## Ta2RuCoSi2 (R-3m), (11-20) surface, 3.9 Å film
DFT-HSE06 results
electronic DOS in a window of about ±0.2 eV centered on the Fermi energy: 0.758 states/eV per atom

## ZrTi<sub>3</sub>V<sub>2</sub>C<sub>6</sub> (C2/m, #12), (100) slab, 13.7 Å film
DFT-HSE06 results
electronic DOS in a window of about ±0.2 eV centered on the Fermi energy: 0.247 states/eV per atom

## ScAgGa (P6<sub>3</sub>/mmc, #194), (11-20) slab, 6.7 Å film
GAM results
electronic DOS in a window of about ±0.2 eV centered on the Fermi energy: 1.071 states/eV per atom

## Ti<sub>2</sub>V<sub>2</sub>Mn (I4/mmm, #139)
DFT-HSE06 results
electronic DOS in a window of about ±0.2 eV centered on the Fermi energy: 0.617 states/eV per atom

## CaHf<sub>2</sub>Ir<sub>2</sub> (I4/mmm, #139), (100) slab, 6.6 Å film
optB86b-vdW results
electronic DOS in a window of about ±0.2 eV centered on the Fermi energy: 0.824 states/eV per atom

## Ti2InN (P63/mmc)
DFT-HSE06 results
electronic DOS in a window of about ±0.2 eV centered on the Fermi energy: 0.400 states/eV per atom

## ZrRhAg<sub>2</sub> (I4/mmm, #139)
SG4 results
electronic DOS in a window of about ±0.2 eV centered on the Fermi energy: 0.269 states/eV per atom
⟨v<sub>F</sub>⟩: 6.138 10⁵ m/s
G<sub>VRH</sub>: 59.64 GPa
isotropic Young's modulus in the Voigt–Reuss–Hill (VRH) scheme: 159.3 GPa
elastic stiffness coefficient c<sub>11</sub>: 226.3 GPa
elastic stiffness coefficient c<sub>12</sub>: 177.2 GPa

## Heusler HfPd<sub>2</sub>Al (Fm-3m, #225)
DFT-r2SCAN results
electronic DOS in a window of about ±0.2 eV centered on the Fermi energy: 0.555 states/eV per atom
⟨v<sub>F</sub>⟩: 4.993 10⁵ m/s

## Hf<sub>3</sub>Si<sub>2</sub> (P4/mbm, #127), (100) slab, 14.0 Å film
BEEF-vdW results
electronic DOS in a window of about ±0.2 eV centered on the Fermi energy: 0.827 states/eV per atom

## Y<sub>5</sub>CuIn<sub>4</sub> (P4/mmm, #123), (110) slab, 7.4 Å film
WC results
electronic DOS in a window of about ±0.2 eV centered on the Fermi energy: 0.871 states/eV per atom

## LaFeCN (P4/nmm, #129), (100) slab, 3.6 Å film
DFT-r2SCAN results
remark: doubtful
electronic DOS in a window of about ±0.2 eV centered on the Fermi energy: 0.347 states/eV per atom

## PtCu3 (Pm-3m), (111) surface, 8.5 Å film
DFT-PBEsol results
remark: doubtful
electronic DOS in a window of about ±0.2 eV centered on the Fermi energy: 0.389 states/eV per atom

## VPt (P4/mmm), (110) surface, 9.4 Å film
BEEF-vdW results
electronic DOS in a window of about ±0.2 eV centered on the Fermi energy: 1.187 states/eV per atom

## TiW<sub>2</sub>NbO<sub>8</sub> (Imm2, #44), (010) slab, 6.9 Å film
DFT-r2SCAN results
electronic DOS in a window of about ±0.2 eV centered on the Fermi energy: 0.466 states/eV per atom

## La<sub>3</sub>ZnIn<sub>2</sub> (P4/mmm, #123)
r2SCAN+rVV10+SOC results
electronic DOS in a window of about ±0.2 eV centered on the Fermi energy: 0.794 states/eV per atom

## PdAu<sub>2</sub>Al<sub>6</sub> (Immm, #71), (001) slab, 6.3 Å film
DFT-PBEsol results
remark: doubtful
electronic DOS in a window of about ±0.2 eV centered on the Fermi energy: 0.454 states/eV per atom